Simulation summary

When BaZnAl₃ [I4mm, tetragonal] is calculated with r2SCAN, the density of electronic states g(E) within roughly 0.4 eV on either side of the Fermi level is 0.315 states/eV per atom.
We ran r2SCAN+SOC on a neutral Ge monovacancy (8-fold site) in SrMg₄Ge₃ [P4/mmm, tetragonal] (32-atom simulation cell) and found that its density of electronic states g(E) within roughly 0.4 eV on either side of the Fermi level is 0.223 states/eV per atom.
We ran r2SCAN+rVV10 on Zr₃Ta₂Ge₃ [P6₃/mcm, hexagonal] and found that its density of electronic states g(E) within roughly 0.4 eV on either side of the Fermi level is 0.541 states/eV per atom.
When Ca₂Ag₂AlGa₅ [Amm2, orthorhombic] is calculated with PBEsol, the density of electronic states g(E) within roughly 0.4 eV on either side of the Fermi level is 0.349 states/eV per atom and the ΔE_mix vs. I4mm CaAgGa₃ and I4mm CaAgAl₃ is 16.74 meV atom⁻¹.